Simulation summary

| Formula | Case | Method | Remark | Result |
|---|---|---|---|---|
| borophosphosilicate glass with three B and two P to 14 Si (modelled as Si28B6P4O75) | reaction Si-O + HF → Si-F + H-O of one molecule with one Si-O bond, at one 1.61 Å bond picked as typical, with the attacked Si bonded to 4 O, and the leaving O to 2 Si at an angle of 150° to the bond | PBE0-D3(BJ) on r2SCAN+rVV10 geometries | the glass is a bond-switching model | theoretical gap of the cell at Γ (before the molecule comes) 7.63 eV; theoretical gap of the cell at Γ (with the molecule beside it, before it reacts) 7.71 eV; theoretical gap of the cell at Γ (at the transition state) 7.69 eV; theoretical gap of the cell at Γ (in the product) 7.64 eV |
| organosilicate glass (SiCOH) with CH3/Si = 2/3 (Si27C18O45H54 model) | reaction Si-O + HBr → Si-Br + H-O of one molecule with one Si-O bond, attack at Si bearing 3 O and 1 C, leaving O attached to 2 Si with a bond angle of 134°, at one 1.64 Å bond selected for a low-energy product | PBE0-D3(BJ) on r2SCAN+rVV10 geometries | the glass is a bond-switching model | theoretical gap of the cell at Γ (before the molecule comes) 7.88 eV; theoretical gap of the cell at Γ (with the molecule beside it, before it reacts) 7.58 eV; theoretical gap of the cell at Γ (at the transition state) 6.76 eV; theoretical gap of the cell at Γ (in the product) 7.62 eV |
| a-SiO2 with OH:Si = 1:6 (Si36O75H6 cell) | reaction Si-OH + HF → Si-F + H2O of one molecule with one Si-OH bond, for cleavage of one typical Si–O bond of length 1.61 Å, Si center bound to 4 O, departing O bound to 1 H and 1 Si, Si–O–H angle 124° | PBE0-D3(BJ) on r2SCAN+rVV10 geometries | the glass is a bond-switching model | theoretical gap of the cell at Γ (before the molecule comes) 8.20 eV; theoretical gap of the cell at Γ (with the molecule beside it, before it reacts) 8.26 eV; theoretical gap of the cell at Γ (in the product) 8.23 eV |
| Si40C44H60 model of a-SiC:H at 42 at% H | reaction Si-Si + H2 → Si-H + H-Si of one molecule with one Si-Si bond, selected typical bond: 2.41 Å, target Si coordination: 3 C and 1 Si, leaving Si coordination: 3 C and 1 Si, angles to the bond at the leaving atom: 100°, 104°, 118° | PBE0-D3(BJ) on r2SCAN+rVV10 geometries | the glass is a bond-switching model; the molecule is no longer intact at the start | theoretical gap of the cell at Γ (with the molecule beside it, before it reacts) 4.52 eV |
| amorphous phase of AlN | reaction Al-N + H2O → Al-OH + H-N of one molecule with one Al-N bond, attack at the Al of one AlN4 unit, on a typical 1.83 Å bond whose leaving N is shared by 4 Al at 104°, 108° and 114° to it | PBE0-D3(BJ) on r2SCAN+rVV10 geometries | a learned potential made the glass | theoretical gap of the cell at Γ (before the molecule comes) 4.21 eV |
| amorphous phosphosilicate with a 1:8 phosphorus-to-silicon atom ratio (represented by Si32P4O74) | reaction P-O + H2 → P-H + H-O of one molecule with one P-O bond, single typical site: bond length 1.59 Å, P under attack with 4 O neighbors, departing O with 2 P neighbors and a bond angle of 133° | PBE0-D3(BJ) on r2SCAN+rVV10 geometries | the glass is a bond-switching model; the highest of 2 saddles; the H passes by way of another atom; a higher saddle may lie on the way | theoretical gap of the cell at Γ (at the transition state) 6.68 eV |
| hydrogenated amorphous SiCN with 21 atomic percent hydrogen (simulated as Si46N32C26H28) | reaction Si-C + H2O → Si-OH + H-C of one molecule with one Si-C bond, scissile bond of 1.91 Å chosen to give a low-energy product, attacked Si center bearing 2 N and 2 C, departing C bearing 1 H and 3 Si, angled 84°, 114° and 122° from that bond | PBE0-D3(BJ) on r2SCAN+rVV10 geometries | the glass is a bond-switching model; this glass's gap and easiest reactions may be those of defects | theoretical gap of the cell at Γ (before the molecule comes) 3.19 eV; theoretical gap of the cell at Γ (with the molecule beside it, before it reacts) 3.19 eV; theoretical gap of the cell at Γ (at the transition state) 3.17 eV; theoretical gap of the cell at Γ (in the product) 3.30 eV |
| amorphous phase of Si2N2O | reaction Si-N + HBr → Si-Br + H-N of one molecule with one Si-N bond, one site selected as typical, initial bond length 1.76 Å, attacked Si linked to 1 O and 3 N, leaving-group N to 3 Si at 134° and 139° to the bond being broken | r2SCAN+rVV10 | a learned potential made the glass | theoretical gap of the cell at Γ (before the molecule comes) 4.11 eV |
| hybrid organosilica glass (SiCOH) with CH2 substituted for one in four bridging oxygens (simulation cell Si32C16O48H32) | reaction Si-O + H2 → Si-H + H-O of one molecule with one Si-O bond, one bond chosen for a low TS, 1.63 Å long, coordination 3 O + 1 C at the attacked Si and 2 Si at the leaving O, angle at that O 138° | r2SCAN+rVV10 | the glass is a bond-switching model | theoretical gap of the cell at Γ (before the molecule comes) 5.43 eV; theoretical gap of the cell at Γ (with the molecule beside it, before it reacts) 5.51 eV; theoretical gap of the cell at Γ (at the transition state) 5.31 eV; theoretical gap of the cell at Γ (in the product) 5.47 eV |
| amorphous phase of Al2SiO5 | reaction Si-O + NH3 → Si-NH2 + H-O of one molecule with one Si-O bond, for one 1.57 Å Si–O bond chosen for a low-energy transition state, attacked Si bonded to 4 O, leaving O bonded to 1 Si and 1 Al with a bond angle of 147° | r2SCAN+rVV10 | a learned potential made the glass | theoretical gap of the cell at Γ (before the molecule comes) 4.53 eV; theoretical gap of the cell at Γ (with the molecule beside it, before it reacts) 4.38 eV |
| amorphous phase of Hf2Si2O5N2 | reaction Hf-N + H2O → Hf-OH + H-N of one molecule with one Hf-N bond, at one 2.17 Å bond picked as typical, with the attacked Hf bonded to 3 N and 5 O, and the leaving N to 1 Si and 3 Hf at angles of 90°, 109° and 125° to the bond | PBE0-D3(BJ) on r2SCAN+rVV10 geometries | a learned potential made the glass; the attacked bond doesn't fully break; a higher saddle may lie on the way | theoretical gap of the cell at Γ (at the transition state) 5.02 eV |
| amorphous MgSiO3 | reaction Mg-O + HF → Mg-F + H-O of one molecule with one Mg-O bond, at one 2.03 Å bond picked as typical, with the attacked Mg bonded to 5 O, and the leaving O to 1 Si and 2 Mg at angles of 121° and 124° to the bond | PBE0-D3(BJ) on r2SCAN+rVV10 geometries | a learned potential made the glass | theoretical gap of the cell at Γ (before the molecule comes) 6.20 eV |
| amorphous phase of Zr2Al2O7 | reaction Al-O + HF → Al-F + H-O of one molecule with one Al-O bond, reaction at Al in 6-fold O coordination, cleaving a representative 2 Å bond to O that is linked to 2 Al and 1 Zr at 98° and 126° to the cleaved bond | PBE0-D3(BJ) on r2SCAN+rVV10 geometries | a learned potential made the glass; the molecule falls apart with no barrier | theoretical gap of the cell at Γ (in the product) 5.85 eV |
| a-SiOC (9 at.% C, H-free, Si42C10O64 supercell) | reaction Si-O + HCl → Si-Cl + H-O of one molecule with one Si-O bond, for one representative 1.66 Å Si–O bond, attacked Si coordinated by 3 O and 1 C, leaving O by 2 Si, Si–O–Si angle 129° | PBE0-D3(BJ) on r2SCAN+rVV10 geometries | the glass is a bond-switching model | theoretical gap of the cell at Γ (before the molecule comes) 7.16 eV; theoretical gap of the cell at Γ (with the molecule beside it, before it reacts) 7.19 eV; theoretical gap of the cell at Γ (at the transition state) 6.77 eV; theoretical gap of the cell at Γ (in the product) 7.19 eV |
| amorphous phase of Ta2O5 | reaction Ta-O + HF → Ta-F + H-O of one molecule with one Ta-O bond, scission of a representative 2.07 Å bond, with 6 O around the attacked tantalum and 3 Ta around the leaving oxygen, whose other bonds lie 106° and 106° from it | PBE0-D3(BJ) on r2SCAN+rVV10 geometries | a learned potential made the glass; the attacked bond doesn't fully break; a higher saddle may lie on the way | theoretical gap of the cell at Γ (at the transition state) 5.46 eV |
| a-SiBCN containing 8 at.% H (Si28B24N54C8H10 cell) | reaction B-C + HF → B-F + H-C of one molecule with one B-C bond, attack on B (linked to 2 N, 1 C) with C leaving (linked to 2 B, 2 Si, at 108°/113°/114° to the breaking bond), for one representative linkage of 1.57 Å | PBE0-D3(BJ) on r2SCAN+rVV10 geometries | the glass is a bond-switching model; this glass's gap and easiest reactions may be those of defects | theoretical gap of the cell at Γ (before the molecule comes) 3.82 eV |
| amorphous phase of TiO2 | reaction Ti-O + NH3 → Ti-NH2 + H-O of one molecule with one Ti-O bond, scission of a representative 1.92 Å bond, with 6 O around the attacked titanium and 3 Ti around the leaving oxygen, whose other bonds lie 97° and 155° from it | PBE0-D3(BJ) on r2SCAN+rVV10 geometries | a learned potential made the glass | theoretical gap of the cell at Γ (before the molecule comes) 4.96 eV; theoretical gap of the cell at Γ (with the molecule beside it, before it reacts) 4.72 eV |
| amorphous phase of HfSiO4 | reaction Hf-O + HCl → Hf-Cl + H-O of one molecule with one Hf-O bond, single representative site, r(Hf–O) = 2.16 Å, 7 O on the attacked Hf, 1 Si + 2 Hf on the leaving O, angles to the bond 91°/137° | PBE0-D3(BJ) on r2SCAN+rVV10 geometries | a learned potential made the glass | theoretical gap of the cell at Γ (before the molecule comes) 6.71 eV; theoretical gap of the cell at Γ (with the molecule beside it, before it reacts) 6.67 eV |
| amorphous phase of InGaZnO4 | reaction Zn-O + HF → Zn-F + H-O of one molecule with one Zn-O bond, at one 1.97 Å bond picked as typical, with the attacked Zn bonded to 5 O, and the leaving O to 1 Ga, 1 Zn and 1 In at angles of 99° and 126° to the bond | PBE0-D3(BJ) on r2SCAN+rVV10 geometries | a learned potential made the glass | theoretical gap of the cell at Γ (before the molecule comes) 3.24 eV |
| amorphous phase of SiO2 | reaction Si-O + CH3OH → Si-OCH3 + H-O of one molecule with one Si-O bond, single typical site: bond length 1.63 Å, Si under attack with 4 O neighbors, departing O with 2 Si neighbors and a bond angle of 126° | PBE0-D3(BJ) on r2SCAN+rVV10 geometries | a learned potential made the glass; the highest of 2 saddles | theoretical gap of the cell at Γ (at the transition state) 7.39 eV |
| amorphous phase of HfO2 | reaction Hf-O + NH3 → Hf-NH2 + H-O of one molecule with one Hf-O bond, scission of a representative 2.25 Å bond, with 6 O around the attacked hafnium and 3 Hf around the leaving oxygen, whose other bonds lie 106° and 140° from it | PBE0-D3(BJ) on r2SCAN+rVV10 geometries | a learned potential made the glass | theoretical gap of the cell at Γ (before the molecule comes) 6.44 eV; theoretical gap of the cell at Γ (with the molecule beside it, before it reacts) 6.28 eV |
| organosilicate glass (SiCOH) with one methyl group to three Si (modelled as Si30C10O55H30) | reaction Si-O + H2 → Si-H + H-O of one molecule with one Si-O bond, at one 1.61 Å bond picked as typical, with the attacked Si bonded to 4 O, and the leaving O to 2 Si at an angle of 132° to the bond | r2SCAN+rVV10 | the glass is a bond-switching model | theoretical gap of the cell at Γ (before the molecule comes) 6.20 eV; theoretical gap of the cell at Γ (with the molecule beside it, before it reacts) 6.24 eV; theoretical gap of the cell at Γ (at the transition state) 5.44 eV; theoretical gap of the cell at Γ (in the product) 6.21 eV |
| hydrogenated amorphous silicon nitride (SiN:H) with 20% H (modelled as Si44N62H26) | reaction Si-N + CH3OH → Si-OCH3 + H-N of one molecule with one Si-N bond, at one 1.76 Å bond picked as typical, with the attacked Si bonded to 4 N, and the leaving N to 3 Si at angles of 120° and 122° to the bond | PBE0-D3(BJ) on r2SCAN+rVV10 geometries | the glass is a bond-switching model; the attacked bond doesn't fully break | theoretical gap of the cell at Γ (in the product) 5.94 eV |
| hydrogenated amorphous silicon carbonitride (SiCN:H) with 39% H (modelled as Si36N22C28H54) | reaction Si-C + HBr → Si-Br + H-C of one molecule with one Si-C bond, at one 1.87 Å bond picked for a low product, with the attacked Si bonded to 1 H, 1 N and 2 C, and the leaving C to 4 Si at angles of 104°, 108° and 129° to the bond | r2SCAN+rVV10 | the glass is a bond-switching model | theoretical gap of the cell at Γ (before the molecule comes) 3.94 eV; theoretical gap of the cell at Γ (with the molecule beside it, before it reacts) 3.89 eV; theoretical gap of the cell at Γ (in the product) 3.99 eV |
| Si44O66 model of amorphous SiOₓ with x = 1.5 | reaction Si-O + H2O → Si-OH + H-O of one molecule with one Si-O bond, single typical site: bond length 1.64 Å, Si under attack with 4 O neighbors, departing O with 2 Si neighbors and a bond angle of 124° | PBE0-D3(BJ) on r2SCAN+rVV10 geometries | the glass is a bond-switching model | theoretical gap of the cell at Γ (before the molecule comes) 5.01 eV; theoretical gap of the cell at Γ (with the molecule beside it, before it reacts) 4.95 eV; theoretical gap of the cell at Γ (in the product) 4.93 eV |
| amorphous HfAl2O5 | reaction Al-O + NH3 → Al-NH2 + H-O of one molecule with one Al-O bond, at one 1.82 Å bond picked as typical, with the attacked Al bonded to 5 O, and the leaving O to 3 Al at angles of 98° and 132° to the bond | PBE0-D3(BJ) on r2SCAN+rVV10 geometries | a learned potential made the glass; the attacked bond doesn't fully break | theoretical gap of the cell at Γ (at the transition state) 6.39 eV; theoretical gap of the cell at Γ (in the product) 5.76 eV |
| amorphous MgAl2O4 | reaction Al-O + H2O → Al-OH + H-O of one molecule with one Al-O bond, at one 1.84 Å bond picked for a low transition state, with the attacked Al bonded to 5 O, and the leaving O to 2 Al and 1 Mg at angles of 94° and 141° to the bond | PBE0-D3(BJ) on r2SCAN+rVV10 geometries | a learned potential made the glass | theoretical gap of the cell at Γ (before the molecule comes) 6.06 eV; theoretical gap of the cell at Γ (with the molecule beside it, before it reacts) 5.91 eV; theoretical gap of the cell at Γ (in the product) 5.85 eV |
| Si40O70 model of amorphous SiOₓ with x = 1.75 | reaction Si-O + HF → Si-F + H-O of one molecule with one Si-O bond, single typical site: bond length 1.62 Å, Si under attack with 4 O neighbors, departing O with 2 Si neighbors and a bond angle of 135° | PBE0-D3(BJ) on r2SCAN+rVV10 geometries | the glass is a bond-switching model; the attacked bond doesn't fully break; a higher saddle may lie on the way | theoretical gap of the cell at Γ (at the transition state) 6.75 eV |
| amorphous phase of Al2O3 | reaction Al-O + HCl → Al-Cl + H-O of one molecule with one Al-O bond, scission of a representative 1.77 Å bond, with 5 O around the attacked aluminum and 3 Al around the leaving oxygen, whose other bonds lie 130° and 134° from it | PBE0-D3(BJ) on r2SCAN+rVV10 geometries | a learned potential made the glass; the molecule falls apart with no barrier; the attacked bond doesn't fully break | theoretical gap of the cell at Γ (in the product) 5.71 eV |
| silicon-rich hydrogenated amorphous silicon nitride (SiN:H) with 13% H (modelled as Si52N56H16) | reaction Si-H + HF → Si-F + H2 of one molecule with one Si-H bond, at one 1.47 Å bond picked as typical, with the attacked Si bonded to 1 H and 3 N, and the leaving H to 1 Si | PBE0-D3(BJ) on r2SCAN+rVV10 geometries | the glass is a bond-switching model | theoretical gap of the cell at Γ (before the molecule comes) 4.09 eV; theoretical gap of the cell at Γ (with the molecule beside it, before it reacts) 4.07 eV; theoretical gap of the cell at Γ (at the transition state) 4.08 eV; theoretical gap of the cell at Γ (in the product) 4.09 eV |
| amorphous CaMgSi2O6 | reaction Ca-O + H2O → Ca-OH + H-O of one molecule with one Ca-O bond, at one 2.45 Å bond picked for a low transition state and for a low product, with the attacked Ca bonded to 5 O, and the leaving O to 1 Si, 1 Mg and 1 Ca at angles of 98° and 137° to the bond | PBE0-D3(BJ) on r2SCAN+rVV10 geometries | a learned potential made the glass | theoretical gap of the cell at Γ (before the molecule comes) 6.69 eV; theoretical gap of the cell at Γ (with the molecule beside it, before it reacts) 6.66 eV; theoretical gap of the cell at Γ (at the transition state) 6.65 eV; theoretical gap of the cell at Γ (in the product) 6.60 eV |
| borosilicate glass with four B to 15 Si (modelled as Si30B8O72) | reaction B-O + NH3 → B-NH2 + H-O of one molecule with one B-O bond, at one 1.36 Å bond picked as typical, with the attacked B bonded to 3 O, and the leaving O to 1 B and 1 Si at an angle of 145° to the bond | PBE0-D3(BJ) on r2SCAN+rVV10 geometries | the glass is a bond-switching model | theoretical gap of the cell at Γ (before the molecule comes) 8.25 eV; theoretical gap of the cell at Γ (with the molecule beside it, before it reacts) 7.83 eV; theoretical gap of the cell at Γ (at the transition state) 7.30 eV; theoretical gap of the cell at Γ (in the product) 7.51 eV |